First-principles data

HgSiSbH in P3m1 was studied in rev-vdW-DF2, where its mean atomic volume equals 27 Å³/atom.
Within DFT-LDA, AuPd3 in Pmm2 is found to have a mean atomic volume of 15 Å³/atom.